gas-phase electron-impact dissociative ionization e + TaCl(OH) → Ta(OH)⁺ + Cl + 2e by ωB97M-V//ωB97X-D3(BJ) (remark: not checked against measurements; a ground state's spin is unsure) → thermochemical threshold energy at 0 K 11.97 eV
gas-phase dissociative ionization e⁻ + Fe(allyl)2 → Fe(allyl)⁺ + allyl + 2 e⁻ by ωB97M-V//ωB97X-D3(BJ) (remark: not checked against measurements; a ground state's spin is unsure; spin-contaminated) → thermochemical threshold energy at 0 K 9.62 eV
gas-phase dissociative ionization e⁻ + ZrCp(OH)3 → Zr(OH)3⁺ + Cp + 2 e⁻ by PBE0-D3(BJ)//ωB97X-D3(BJ) (remark: not checked against measurements) → thermochemical threshold energy at 0 K 10.19 eV
electron-impact ion-pair formation from gas-phase AlCl₃(OH₂) producing AlCl₃⁻ and H₂O⁺ by B2GP-PLYP-D3(BJ)//ωB97X-D3(BJ) (remark: not checked against measurements) → thermochemical threshold energy at 0 K 12.26 eV
gas-phase dissociative ionization e⁻ + TaCl3(OtBu) → TaCl2(OtBu)⁺ + Cl + 2 e⁻ by r2SCAN-D4//ωB97X-D3(BJ) (remark: not checked against measurements) → thermochemical threshold energy at 0 K 10.94 eV
ion-pair production in the gas phase (e + COBr$_{2}$ → CBr$_{2}$⁺ + O⁻ + e) by r2SCAN-D4//ωB97X-D3(BJ) (remark: not checked against measurements) → thermochemical threshold energy at 0 K 14.48 eV
the gas-phase ion-pair formation e⁻ + BCl(OtBu) → BCl⁻ + OtBu⁺ (rearranged) + e⁻ by CCSD(T)//ωB97X-D3(BJ) (remark: not checked against measurements) → thermochemical threshold energy at 0 K 10.18 eV
the gas-phase dissociative ionization e⁻ + SnCl(NH2)2 → SnCl(NH2)⁺ + NH2 + 2 e⁻ by CCSD(T)//ωB97X-D3(BJ) (remark: not checked against measurements) → thermochemical threshold energy at 0 K 10.25 eV
gas-phase ion-pair formation e⁻ + SiCl3(dmae) → SiCl2(dmae)⁺ + Cl⁻ + e⁻, dmae: 2-dimethylaminoethoxo by PBE0-D3(BJ)//ωB97X-D3(BJ) (remark: not checked against measurements) → thermochemical threshold energy at 0 K 5.76 eV
gas-phase ion-pair formation e⁻ + InMe(NEtMe) → In(NEtMe)⁺ + CH3⁻ + e⁻ by CCSD(T)//ωB97X-D3(BJ) (remark: not checked against measurements) → thermochemical threshold energy at 0 K 7.60 eV
ion-pair production in the gas phase (e + SnBr$_{3}$ → SnBr$_{2}$⁺ + Br⁻ + e) by CCSD(T)//ωB97X-D3(BJ) (remark: not checked against measurements) → thermochemical threshold energy at 0 K 7.63 eV
the gas-phase dissociative electron attachment e⁻ + Ru(EtCp)Et(CO) → RuEt(CO)⁻ + EtCp by ωB97M-V//ωB97X-D3(BJ) (remark: not checked against measurements; a ground state's spin is unsure) → thermochemical threshold energy at 0 K 3.42 eV
gas-phase electron-impact dissociative ionization e + RuI$_{2}$(CO) → RuI(CO)⁺ + I + 2e by B2GP-PLYP-D3(BJ)//ωB97X-D3(BJ) (remark: not checked against measurements; includes a large, rough spin-orbit shift) → thermochemical threshold energy at 0 K 10.60 eV
gas-phase dissociative ionization e⁻ + InMe2(NHMe) → InMe2 + NHMe⁺ (rearranged) + 2 e⁻ by r2SCAN-D4//ωB97X-D3(BJ) (remark: not checked against measurements) → thermochemical threshold energy at 0 K 8.87 eV
gas-phase dissociative electron attachment e⁻ + AlH(nPr) → Al(nPr) + H⁻ by r2SCAN-D4//ωB97X-D3(BJ) (remark: not checked against measurements) → thermochemical threshold energy at 0 K 1.59 eV
gas-phase dissociative ionization e⁻ + GaMe2(NHMe) → GaMe(NHMe)⁺ + CH3 + 2 e⁻ by ωB97M-V//ωB97X-D3(BJ) (remark: not checked against measurements) → thermochemical threshold energy at 0 K 9.43 eV
gas-phase ion-pair formation e⁻ + GeCl2(NCMe) → GeCl(NCMe)⁺ + Cl⁻ + e⁻, NCMe: acetonitrile by B2GP-PLYP-D3(BJ)//ωB97X-D3(BJ) (remark: not checked against measurements) → thermochemical threshold energy at 0 K 6.49 eV
gas-phase reaction e + CFCl$_{2}$Br → CCl$_{2}$Br + F⁺ + 2e by B2GP-PLYP-D3(BJ)//ωB97X-D3(BJ) (remark: this method's mean absolute error is over its lab check's limit) → thermochemical threshold energy at 0 K 21.73 eV
the gas-phase dissociative electron attachment e⁻ + W(CO)2(NH3) → W(CO)(NH3)⁻ + CO by CCSD(T)//ωB97X-D3(BJ) (remark: not checked against measurements) → thermochemical threshold energy at 0 K 1.39 eV
the gas-phase dissociative electron attachment e⁻ + Sc(SiH3)3 → Sc(SiH3)2 + SiH3⁻ by B2GP-PLYP-D3(BJ)//ωB97X-D3(BJ) (remark: not checked against measurements) → thermochemical threshold energy at 0 K 1.06 eV
gas-phase reaction e + HfF$_{3}$ → HfF$_{2}$ + F⁺ + 2e by ωB97M-V//ωB97X-D3(BJ) (remark: not checked against measurements; the spin-orbit correction may lower a closed shell slightly too much) → thermochemical threshold energy at 0 K 24.00 eV
ion-pair production in the gas phase (e + NbI$_{3}$ → NbI$_{2}$⁺ + I⁻ + e) by CCSD(T)//ωB97X-D3(BJ) (remark: not checked against measurements) → thermochemical threshold energy at 0 K 7.61 eV
the gas-phase dissociative ionization e⁻ + As(NMe2)2 → As(NMe2) + NMe2⁺ + 2 e⁻ by PBE0-D3(BJ)//ωB97X-D3(BJ) (remark: not checked against measurements; a ground state's spin is unsure; the ion is taken intact, though it has a lower isomer) → thermochemical threshold energy at 0 K 10.95 eV
dissociative electron attachment to gas-phase SiF$_{2}$(NH$_{3}$) yielding F⁻ and SiF(NH$_{3}$) by CCSD(T)//ωB97X-D3(BJ) (remark: not checked against measurements) → thermochemical threshold energy at 0 K 3.17 eV